Computed values

B11 TiAu (P4/nmm, #129), (001) plane strained biaxially by -2% by DFT-LDA (remark: doubtful) → energy relative to the unstrained cell 7.222 meV/atom
rhombohedral Ru3AlCo3 (R3m, #160), -2.4% [0001] uniaxial strain by GGA-PBEsol (remark: not the ground state; doubtful) → energy relative to the unstrained cell 9.919 meV/atom
Mn5CuGe2 (Amm2), -3% uniaxial strain along [010] by MACE-MPA-0 (machine-learned potential) → energy relative to the unstrained cell 5.233 meV/atom, uniaxial stress, positive in tension -4.696 GPa
monoclinic BaCF (C2/m, #12), sheared by +4.5% between the [100] and [010] axes by PET-MAD-S 1.6 (machine-learned potential) → energy relative to the unstrained cell 3.464 meV/atom, shear stress 1.087 GPa
tetragonal MoRh6Sn (P4/mmm, #123), (001) plane strained biaxially by +1% by SevenNet-0 (machine-learned potential) → energy relative to the unstrained cell 1.926 meV/atom, mean in-plane stress, positive in tension 1.996 GPa
rhombohedral CaY2ZrO6 (R3, #146), sheared by +6.75% between the [0001] and [11-20] axes by r²SCAN → energy relative to the unstrained cell 13.08 meV/atom, shear stress 4.392 GPa
Ni3Sb2 (Ibam), +1% biaxial strain in the (001) plane by SevenNet-0 (machine-learned potential) → energy relative to the unstrained cell 1.335 meV/atom, mean in-plane stress, positive in tension 1.279 GPa
Mo (Im-3m), -2.25% biaxial strain in the (111) plane by PET-MAD-S 1.6 (machine-learned potential) → energy relative to the unstrained cell 16.23 meV/atom, mean in-plane stress, positive in tension -7.117 GPa
Fe3CoMn2 (C2/m), +1.6% biaxial strain in the (001) plane by MEAM (force field) → energy relative to the unstrained cell 3.712 meV/atom, mean in-plane stress, positive in tension 2.962 GPa
orthorhombic La4NiO8 (Cmmm, #65), -0.5% [001] uniaxial strain by r²SCAN → energy relative to the unstrained cell 0.187 meV/atom, uniaxial stress, positive in tension -0.714 GPa
CdBr2, freestanding sheet, uniaxial strain of +2% in the sheet plane, transverse to the shortest primitive vector by DFT-LDA → energy relative to the unstrained cell 1.559 meV/atom, uniaxial stress, positive in tension 0.552 N/m
moganite (SiO2) (C2/c), +3% uniaxial strain along [100] by non-SCC DFTB (tight binding) → energy relative to the unstrained cell 2.255 meV/atom, uniaxial stress, positive in tension 2.033 GPa
trigonal Ga4Al2PSb5 (P3m1, #156), +0.75% [1-100] uniaxial strain by vdW-DF2 → energy relative to the unstrained cell 0.345 meV/atom, uniaxial stress, positive in tension 0.501 GPa
orthorhombic Fe2CoPt2Ni3 (Pmmm, #47), -0.75% [100] uniaxial strain by MACE-MPA-0 (machine-learned potential) → energy relative to the unstrained cell 0.450 meV/atom, uniaxial stress, positive in tension -1.516 GPa
monoclinic Pt2Co2GeSi3 (Pm, #6), sheared by +3.6% between the [001] and [010] axes by PET-OMAD-S (machine-learned potential) → energy relative to the unstrained cell 5.848 meV/atom, shear stress 3.877 GPa
AlB2-type NbB2, sheared by +4.5% between the [1-100] and [11-20] axes by PET-OMAD-S (machine-learned potential) → energy relative to the unstrained cell 12.30 meV/atom, shear stress 9.618 GPa